Calculations on orthorhombic Fe₃TiY₂Ge₄ [C222] with GGA-PBEsol yield a magnetic moment of 0.54 Bohr magnetons per atom.

With r²SCAN, we obtain for orthorhombic CuPtFe [Imm2] (moments aligned ↑↑↓) a magnetic moment of 0.38 Bohr magnetons per atom.

With GGA-PBEsol, we obtain for CoPt6In [P4/mmm] (+1% biaxial strain in the (001) plane, other dimensions held) (remark: not the ground state) a magnetic moment of 0.41 Bohr magnetons per atom.

With WC, we obtain for rhombohedral Al₃VZr₂ [R3̄m] (spin-polarized, FM) a magnetic moment of 0.03 Bohr magnetons per atom.

With PBEsol+U, we obtain for double perovskite WMnCa₂O₆ a magnetic moment of 0.50 Bohr magnetons per atom.

With HSE12, we obtain for hexagonal AlMnLa₃S₇ [P6₃] (↑↓↑↓ spin stacking of (0001) planes) a magnetic moment of 0.00 Bohr magnetons per atom.

With r²SCAN, we obtain for hexagonal CrNa₆S₄ [P6₃mc] a magnetic moment of 0.36 Bohr magnetons per atom.

Calculations on trigonal Ni₂FeCo₃ [P3m1] with N12 yield a magnetic moment of 1.35 Bohr magnetons per atom.

With HSE, we obtain for cubic Rh₇Mn [Fm3̄m] a magnetic moment of 0.02 Bohr magnetons per atom.

Calculations on rhombohedral CuMgNa₂F₆ [R3] with r²SCAN yield a magnetic moment of 0.10 Bohr magnetons per atom.

Calculations on tetragonal Al₃Ir₂Mn [P4/mmm] ((110) in-plane biaxial strain of -3.6%) with r²SCAN yield a magnetic moment of 0.41 Bohr magnetons per atom.

Calculations on hexagonal Ni₂Au₃Sr [P6/mmm] with r²SCAN yield a magnetic moment of 0.08 Bohr magnetons per atom.

Calculations on cubic CoRuMoNb [F4̄3m] with LDA yield a magnetic moment of 0.06 Bohr magnetons per atom.

With TASK, we obtain for tetragonal Al₁₀Ni₂NbTaTi₂ [I4/mmm] a magnetic moment of 0.27 Bohr magnetons per atom.

Calculations on rhombohedral MoSe₂ [R3̄m] (with the lattice vectors of SnSe₂) with TASK yield a magnetic moment of 0.67 Bohr magnetons per atom.

Calculations on Heusler Co₂MnGe ((001) in-plane biaxial strain of -0.8%) with r²SCAN yield a magnetic moment of 1.26 Bohr magnetons per atom. When unstrained Co2MnGe (Fm-3m) is measured, the saturation moment per atom is 1.27 μB (magnetisation measurement).

With WC, we obtain for hexagonal InFe₂N [P6₃/mmc] a magnetic moment of 0.42 Bohr magnetons per atom.

With LDA, we obtain for tetragonal SnAuMn₂S₄ [I4̄2m] a magnetic moment of 0.00 Bohr magnetons per atom.

With optB88-vdW, we obtain for Sc5Co4Ga [P4/mmm] a magnetic moment of 0.05 Bohr magnetons per atom.

With HSE, we obtain for alpha-NiMoO4 [C2/m] (+0.8% biaxial strain in the (001) plane) a magnetic moment of 0.33 Bohr magnetons per atom.

With vdW-DF2, we obtain for tetragonal PdFe₇ [I4/mmm] a magnetic moment of 2.32 Bohr magnetons per atom.

With HSE, we obtain for Tl2LiMnH6 [P-3m1] (at 2 GPa) a magnetic moment of 0.20 Bohr magnetons per atom.

Calculations on Hf2ZrVN4 [Pmmm] (at 9 GPa) with HISS yield a magnetic moment of 0.27 Bohr magnetons per atom.

Calculations on ZnNiN [P4/mmm] (on the lattice of MgNiN) with LDA yield a magnetic moment of 0.00 Bohr magnetons per atom.